First-principles data

formula	space group	functional	me* [m_0]
NASICON-type MgTi4(PO4)6	-	r2SCAN meta-GGA	28.00
Ra4CoRe2O12 (radium cobalt rhenium oxide)	R-3m	r2SCAN+U	2.40
AgPdGaO4 (silver palladium gallium oxide)	Imma	r2SCAN meta-GGA	0.53
WO2F2	Pmc2_1	r2SCAN+rVV10	0.85
Cs2CuCl4	Pnma	r2SCAN+rVV10	6.20
wadeite-type K2HfSi3O9	-	r2SCAN meta-GGA	0.49
suanite (Mg2B2O5)	-	r2SCAN meta-GGA	0.49
Sr2SnS4 (strontium tin sulfide)	P2_1/c	r2SCAN+rVV10	0.43
Sr3FeSbO7	I4mm	r2SCAN+U	0.65
C2H3N5O2	P21/c	r2SCAN+rVV10	8.70
Mn2(SO4)(OH)2	C2/c	r2SCAN+U	0.50
CaMn2F6 (calcium manganese fluoride)	P4_2/mnm	r2SCAN+U	0.57